Crystal & Space group & Method & Calculated band gap [eV] & observed \\
\hline
zinc orthosilicate & Pbam, No. 55 & r2SCAN+rVV10 & 3.10 & Zn2SiO4 (willemite, R-3): band gap = 5.4 eV \\